{"formula": "amorphous HfO2 surface bearing 6.7 OH groups per nm²", "case": "reaction O-H* + MoO2Cl2 → O-MoO2Cl* + HCl at a full inhibitor layer of butylphosphonic acid (bound by BuPO3H2 + OH* → PC4H10O3* + H2O; 3.3 per nm²), less one molecule per cell,, 1.19 nm² surface unit cell, gas-phase pressure of 10 Pa", "xc": "transition-state theory on HSE06-D3(BJ)//r2SCAN+rVV10", "remark": "not checked against measurements; one patch of a glass that a learned potential made; with estimated vibrations", "log10 of net reaction events per site per second at 250 °C, disregarding competing reactions": 2.3, "log10 of net reaction events per site per second at 400 °C, disregarding competing reactions": 1.6, "log10 of net reaction events per site per second at 550 °C, disregarding competing reactions": 1.1}
{"formula": "the gas-phase reaction Sb(OMe)3 + H2O → Sb(OH)(OMe)2 + MeOH", "xc": "r2SCAN-D4//PBE0-D3(BJ)", "remark": "not checked against measurements", "enthalpy of reaction at 298 K [kJ mol⁻¹]": -2.1}
{"formula": "amorphous In-Zn-O with In:Zn = 1:3", "case": "Zn atom (bonded to 4 O; 2.24 Å from the defect) at an O vacancy (charge 0; the missing O was bonded to 1 In and 3 Zn; nearest metals Zn at 1.7 Å, In at 1.9 Å, Zn at 1.9 Å, Zn at 2.2 Å and Zn at 3.0 Å)", "xc": "HSE06 on r2SCAN geometries", "remark": "such values missed their lab check; a learned potential made the glass; it may ionize in a larger cell", "zinc-67 quadrupolar coupling C_Q [MHz]": 20.9}
{"formula": "the reaction AlH3(N(CH3)3)* → AlH3* + N(CH3)3* on Co(0001)", "xc": "harmonic transition-state theory on r2SCAN+rVV10//rev-vdW-DF2", "remark": "the same calculation in rev-vdW-DF2 missed its lab check on barriers; it probably has a faster way to split; no saddle, and the path may rise further", "log10 of the forward rate constant in s⁻¹ at 200 °C": -4.0, "log10 of the forward rate constant in s⁻¹ at 300 °C": -0.9, "log10 of the forward rate constant in s⁻¹ at 400 °C": 1.3, "log10 of the reverse reaction rate per site in s⁻¹ at unit coverages and 300 °C": 6.1, "log10 γ at 300 °C, γ = reaction probability per gas-surface collision": 0.0}
{"formula": "Si2N2O", "sg": "Cmc21", "case": "vacancy of Si, charge -1, spin 1/2, about C1 symmetry, nucleus: N with 2 Si at 1.71 Å, with the most spin", "xc": "r2SCAN on HSE06 geometries", "remark": "this charge is never the stable one; in a test radical the isotropic part was over 25% off the all-electron value", "¹⁴N isotropic hyperfine coupling constant [MHz]": 51.7, "¹⁴N dipolar HFCC A_dip (A∥ = A_iso + 2A_dip) [MHz]": 38.7}
{"formula": "InN", "sg": "P63mc, hexagonal", "case": "I_2 stacking fault on (0001)", "xc": "HSE06 on r2SCAN geometries", "remark": "the same calculation in r2SCAN missed its lab check", "planar fault energy [mJ/m²]": 101}
{"formula": "amorphous SiO2 surface bearing 4.1 OH groups per nm²", "case": "bis(cyclopentadienyl)dihydridomolybdenum adsorbed on a full inhibitor layer of (dimethylamino)trimethylsilane (bound by SiMe3(NMe2) + H* → SiC3H9* + C2H7N; 2.8 per nm²), less one molecule per cell,, 1.45 nm² surface unit cell", "xc": "HSE06-D3(BJ)//r2SCAN+rVV10", "remark": "not checked against measurements; one patch of a glass that a learned potential made; the slab has a lower form", "molecular adsorption energy, E(surface + molecule) − E(surface) − E(molecule) [eV]": -0.81}
{"formula": "amorphous InGaZnO4 (cooled at 270 K/ps)", "case": "O atom (bonded to 1 Ga and 3 Zn; 3.68 Å from the defect) at interstitial H (charge +1; as a hydroxyl; nearest metals Ga at 2.5 Å, Ga at 2.6 Å, Ga at 2.7 Å, In at 2.8 Å and Zn at 2.8 Å)", "xc": "r2SCAN", "remark": "not checked against measurements; a learned potential made the glass; without the cell's charged background, about 0.2 eV higher per unit of positive charge; with the core hole its sign may differ", "initial-state chemical shift of the O 1s binding energy from its mean in the defect-free film [eV]": -0.07, "defect-induced initial-state shift in the O 1s binding energy of the same atom [eV]": 0.09}
{"formula": "(2×1)-reconstructed Ge(100) surface with each dimer capped by one OH and one H and all OH on the same side of the row", "case": "band of the twist of CH2 bonded to C and N (mixed with the wag of CH2 bonded to C and N; the higher in wavenumber of 2 such; one mode per cell) at the reacting site after the step O-H* + Hf(NEtMe)4 → O-Hf(NEtMe)3* + HNEtMe, 1.3 nm² supercell", "xc": "PBEsol", "remark": "the product may have lower forms", "harmonic wavenumber [cm⁻¹]": 1278}
{"formula": "gaseous BH3(AsH3)", "case": "name: (arsine)trihydridoboron", "xc": "binary-encounter-Bethe (BEB) theory on Hartree-Fock orbitals with an ωB97M-V threshold", "remark": "not checked against measurements", "maximum total ionisation cross section by electron impact [Å²]": 8.13, "incident electron energy at maximum ionization cross section [eV]": 62}
{"formula": "breakdown of CC(C)CHCHCC already adsorbed on ruthenium (10-15) into CCHCHC(C)C* and adsorbed C", "xc": "harmonic transition-state theory on RPBE//rev-vdW-DF2", "log10 of the forward rate constant in s⁻¹ at 200 °C": -2.2, "log10 of the forward rate constant in s⁻¹ at 300 °C": 0.5, "log10 of the forward rate constant in s⁻¹ at 400 °C": 2.4, "log10 of the reverse reaction rate per site in s⁻¹ at unit coverages and 300 °C": 2.6}
{"formula": "solid ZnO", "sg": "P63mc", "case": "etch reaction ZnO(s) + 2 HCl(g) + 2 N2H4(g) → ZnCl2(N2H4)2(g) + H2O(g)", "xc": "rev-vdW-DF2//r2SCAN+rVV10", "remark": "only r2SCAN+rVV10 has a lab check's verdict; the last uptake includes an O atom's return to its site", "total reaction energy per atom removed [eV]": -1.97}
{"formula": "aqueous cleavage of the Si-H bond of SiH(SiH3)2-H (a cluster model of silicon) by HF with H3O⁺", "case": "with 3 extra waters treated explicitly, 1 mol L⁻¹ preassembled etchant, direct pathway involving no adduct", "xc": "DLPNO-CCSD(T)/CBS//B3LYP-D4 plus ωB97M-V/SMD solvation", "remark": "this method missed its lab check; the change with temperature is unreliable", "decadic logarithm of the Eyring–Polanyi rate per bond in s⁻¹ at 80 °C with the pre-formed etchant complex at 1 mol dm⁻³": -5.2}
{"formula": "Si(100)-(2×1), with one Cl on each dimer atom", "case": "etch step (*Si)2SnCl2 → the surface without it + SnCl2(g) (SnCl2 leaving; once the site has reacted with 1 Cl2; Sn in place of the reacting Si atom), 1.18 nm² cell", "xc": "r2SCAN+rVV10", "remark": "this method missed its lab check on desorption; includes the strain of a crowded layer", "energy change on reaction to the separated products [eV]": 0.96}
{"formula": "Be-doped GaN (P63mc, 6.25% of Ga sites substituted, 2.7×10²¹ cm⁻³)", "case": "periodic charge-neutral doping, pristine r2SCAN lattice constants, SOC not included", "xc": "TASK on r2SCAN geometries", "remark": "not checked against measurements", "zone-folding-corrected Fermi velocity ratio v_F(doped)/v_F(undoped band)": 0.95, "band-unfolding weight on the Fermi surface [%]": 77, "Be character of the band at the Fermi surface [%]": 1.3, "contribution of the replaced host atom to the band at the Fermi surface before doping [%]": 1.5}
{"formula": "the reaction 3 Ir(C2H4)2Cp(g) + 1/2 Si2Cl6(g) + 3 H2(g) → Ir3Si(s) + 3 CpH(g) + 6 C2H4(g) + 3 HCl(g)", "xc": "ωB97M(2) with measured sublimation enthalpies and rev-vdW-DF2's formation energy of the solid", "remark": "the same calculation in ωB97M-V missed its lab check", "ΔH_rxn(298 K) [eV]": 3.33}
{"formula": "gas-phase reaction Ge(NEt2)4 → GeH(NEt2)3 + EtN=CHMe", "xc": "PBE0-D3(BJ)", "transition-state imaginary wavenumber (magnitude) [cm⁻¹]": 721, "transition-state C-H bond length (bond being broken) [Å]": 1.863, "transition-state Ge-N bond length (bond being broken) [Å]": 2.059, "d(Ge-H) of the forming bond in the transition state [Å]": 1.803}
{"formula": "amorphous Ga-Zn-O with Ga:Zn = 2:1", "case": "O atom (bonded to 2 Ga and 2 Zn; 2.65 Å from the defect) at interstitial H (charge -1; as H on metal; nearest metals Zn at 1.7 Å, Zn at 1.8 Å, Zn at 1.9 Å, Ga at 3.1 Å and Ga at 3.5 Å)", "xc": "r2SCAN", "remark": "such values missed their lab check; a learned potential made the glass; usually not the lowest form at this charge; includes a lasting rearrangement of the glass", "¹⁷O C_Q [MHz]": -3.63, "electric field gradient asymmetry parameter": 0.43}
{"formula": "adsorbed OH on rutile TiO2(110) after fluorination to 5.2 terminal plus 5.2 bridging F per nm²", "case": "molecularly adsorbed at 0.87 per nm²", "xc": "r2SCAN+rVV10", "remark": "a self-trapped state could be lower; the gap nearly closes, so it's sensitive to the cell and method; the surface is metastable, as it has a lower form; a bond of the surface opens", "net atoms-in-molecules (Bader) charge on the adsorbate [e]": -0.58, "adsorption-induced vacuum level shift [eV]": -0.22, "size of the Hirshfeld-partitioned spin moment on the adsorbed species [μ_B]": 0.00}
{"formula": "Si dangling bond (backed by one Ge, one O and one Si) near the interface of HfO2/SiO2 on Si0.75Ge0.25(001) strained to Si", "case": "0.6 Å into the Si0.75Ge0.25 from interface 1, the upper (001) face of Si0.75Ge0.25 against SiO2, total charge 0, reaction: Si-H → H in one of that atom's back bonds", "xc": "RPBE", "remark": "one path at one site in one model; the end is hardly a minimum; the same calculation in HSE06 missed its lab check", "activation energy of the reverse reaction [eV]": 0.01, "energy of reaction (final minus initial state) [eV]": 1.99}
{"formula": "gaseous FeCl2(CO)3⁺", "case": "sextet, cation of: tricarbonyldichloroiron", "xc": "r2SCAN-D4//ωB97X-D3(BJ)", "remark": "a ground state's spin is unsure", "electronic energy gap (quartet minus sextet) [eV]": -0.34}
{"formula": "CH2N(a) → CH2(a) + N(a) on the Ir(111) facet", "xc": "optB88-vdW//rev-vdW-DF2", "remark": "not checked against measurements", "reaction energy E_rxn, non-interacting separate adsorbates [eV]": 0.15}
{"formula": "AlH2(N(CH3)3)/Ni(111)", "xc": "r2SCAN+rVV10//rev-vdW-DF2", "remark": "the same calculation in rev-vdW-DF2 missed its lab check", "E_f (vs. Al(s), CH4(g), NH3(g), H2(g)) [eV]": 0.11}
{"formula": "GeH4 adsorbed on bare C54-TiSi2(001)", "case": "coverage 0.64 per nm², intact", "xc": "r2SCAN+rVV10", "remark": "not checked against measurements; partly dissociated, with a bond stretched by over 18%; the thin slab distorts; the surface is metastable, as it has a lower form; at best metastable, as a reacted form is lower in r2SCAN+rVV10", "adsorption energy (negative if bound) [eV]": -0.58}